Computed values

crystal	symmetry	case	functional	formation enthalpy [eV/atom]
Sc7ZrV7O32C	Fmm2	-	HSE06	-2.91
Cu2BaGeSe4	P3121	-	r2SCAN	-0.85
Al3Be12Mg12Si22P47	P1	spin-unpolarized	LAK	-0.42
Ti2CuHg	P4mm	-	r2SCAN	-0.11
PtPdAs4	P21/c	-	r2SCAN+rVV10	-0.48
AlGa3Mo	R-3m	-	r2SCAN+rVV10	-0.13
Pd6SiSb	Pmc21	-	r2SCAN	-0.46
Pt4La	P6/mmm	-	r2SCAN	-0.79
LaBaSbS2	P4/nmm	-	r2SCAN+rVV10	-2.01
HfAg2O3	C2/m	-	r2SCAN	-1.93
BiCoO4	I41md	-	r2SCAN+U	-1.01
GaCd3S4Cl	I-4	-	r2SCAN+rVV10	-0.87
PdHoSb	Pnma	-	r2SCAN	-1.16
Ta3CsTeSe3S2	Amm2	-	r2SCAN	-1.12
AlPrLi2O4	I-42m	-	LDA	-3.02
Ti3MnO7	P-1	-	r2SCAN	-3.07